DFT results

According to r²SCAN+rVV10, Hf(NMe2)4 adsorbed on diamond(100)-(2×1), with one H on each dimer atom (coverage 0.99 per nm², intact) has a total Bader charge summed over the adsorbate atoms, net of nuclear charge of -0.01 e and an adsorption-induced vacuum level shift of 0.00 eV. According to DFT-PBEsol, a random distribution of B on the Si sublattice of cobalt disilicide (Fm-3m, No. 225) (4% of Si sites, equivalent to 2.9 per 100 total lattice sites) has a theoretical density of 5.11 g/cm3 and a (V − V_perfect)/V_perfect at equal number of lattice sites (uncertainty ≥ 0.5 pp) of -1.7 %. At the DFT-HSE06 level, a vacancy of Si in Si2N2O (Cmc21) (charge -3, spin 1/2, about C1 symmetry, nucleus: N with 2 Si at 1.65 to 1.67 Å, with the most spin) shows an a_iso(¹⁴N) of 40.2 MHz, a dipolar hyperfine coupling T of ¹⁴N (A∥ = A_iso + 2T) of 33.7 MHz, an e²Qq/h (¹⁴N) of 4.59 MHz, an asymmetry parameter η of 0.83, a N↑ − N↓ in the atom's Voronoi cell of 0.697 electrons and a s-orbital spin population in the atom's PAW sphere of 0.023 electrons. According to scalar-relativistic ωB97M-V, an isolated neutral Li–F atom pair (lowest electronic state found, relative to the separated-atom limit) (remark: not checked against measurements) has a pair potential V(r) at r = 0.25 Å of 433.3 eV, a pair potential V(r) at r = 0.3 Å of 285.3 eV, a pair potential V(r) at r = 0.35 Å of 196.2 eV, a pair potential V(r) at r = 0.4 Å of 140.6 eV, a pair potential V(r) at r = 0.45 Å of 105.1 eV and a pair potential V(r) at r = 0.5 Å of 81.58 eV. At the scalar-relativistic PBE0 level, an isolated neutral O–Ne atom pair (lowest electronic state found, relative to the separated-atom limit) (remark: not checked against measurements) shows a pair potential V(r) at r = 1.3 Å of 4.751 eV, a pair potential V(r) at r = 1.4 Å of 3.818 eV, a pair potential V(r) at r = 1.5 Å of 3.062 eV, a pair potential V(r) at r = 1.6 Å of 1.994 eV, a pair potential V(r) at r = 1.8 Å of 0.838 eV and a pair potential V(r) at r = 2 Å of 0.344 eV. At the r²SCAN+rVV10 level, Cd-substituted wurtzite ZnO (41.7% cation-site substitution) (0 GPa, Zn28Cd20O48 quasirandom supercell, single configuration) (remark: the gap is narrow, which makes responses unsure) shows a mean Z*⊥(Zn), perpendicular to c of 2.18 e, a mean c-axis Born effective charge of Zn of 2.20 e, a mean Z*⊥(Cd), perpendicular to c of 2.26 e, a mean c-axis Born effective charge of Cd of 2.28 e, a mean Z*⊥(O), perpendicular to c of -2.21 e and a mean c-axis Born effective charge of O of -2.23 e. According to HSE06 on r²SCAN geometries, an H atom (of a hydroxyl; nearest O at 0.974 and 2.08 Å; its O has Ga at 1.91 Å (which has 4 O), In at 2.21 Å (6 O)) at interstitial H (charge -1; as a hydroxyl; nearest metals Ga at 2.5 Å, Ga at 2.7 Å, In at 2.7 Å, Zn at 2.7 Å and Ga at 2.8 Å) in InGaZnO4 (amorphous) (remark: such values missed their lab check, which had only other elements; a learned potential made the glass; it may ionize in a larger cell; metals trap two of the electrons, and in HSE06 such forms are almost never as stable as charge +1; includes a lasting rearrangement of the glass) has a NQCC C_Q for ²H of 0.267 MHz and an electric field gradient asymmetry parameter of 0.08. At the DFT-r2SCAN level, an O atom (bonded to 1 Ga and 2 Zn at 1.84 to 1.95 Å) in amorphous 5:1:3 indium-gallium-zinc oxide (defect-free quenched configuration #3) (remark: such values missed their lab check; a learned potential made the glass) shows a ¹⁷O quadrupole coupling constant (C_Q) of 4.31 MHz and an electric field gradient asymmetry parameter of 0.27. At the transition-state theory on r²SCAN+rVV10 level, the reaction Si3H8(g) → Si2H5* + SiH3* (dissociative adsorption) at two top atoms that surface each other across a trough (bare Si and bare Si) on Si(110) surface with its remaining dangling bonds terminated by H (1.25 nm² surface cell) (remark: this method missed its lab check on barriers) shows a log10 of the rate constant in s⁻¹ from the adsorbed state at 400 °C of 9.8, a log10 of the rate constant in s⁻¹ from the adsorbed state at 600 °C of 10.5, a log10 of the rate constant in s⁻¹ from the adsorbed state at 800 °C of 11.0 and a log10 of the rate constant in s⁻¹ from the adsorbed state at 1000 °C of 11.3. At the harmonic transition-state theory on optB88-vdW//rev-vdW-DF2 level, the reaction Al(hfac)(CH3)2* → Al(hfac)(CH3)* + CH3* on Ru(0001) (hfac: hexafluoroacetylacetonate) (remark: the same calculation in rev-vdW-DF2 missed its lab check on barriers) shows a log10 k_fwd (s⁻¹) at 200 °C of 11.7, a log10 k_fwd (s⁻¹) at 300 °C of 11.9, a log10 k_fwd (s⁻¹) at 400 °C of 12.1, a 300 °C reverse rate constant per site at unit coverages, log10(k/s⁻¹) of 4.8 and a log10 γ at 300 °C, γ = reaction probability per gas-surface collision of 0.0. According to r²SCAN+rVV10, the reaction Si-H + H2O → Si-OH + H2 of one molecule with one Si-H bond in non-crystalline SiC hydrogenated to 42 at.% H (cell formula Si40C44H60) (at the bond with the lowest-energy activated complex found) (remark: barely checked against measurements; the glass is a bond-switching model; probably about 0.2 eV too low, to judge by coupled cluster on molecules) has a transition-state energy above the molecule's lowest state beside the bond of 1.44 eV. At the rev-vdW-DF2 level, CH adsorbed on Rh(111) precovered with 3.0 CHC per nm² (1.01 nm² cell) shows a q_Bader(ads) of -0.28 e, an adsorption-induced work function change of -0.19 eV and a highest adsorbate normal-mode frequency (harmonic approximation) of 2962 cm⁻¹.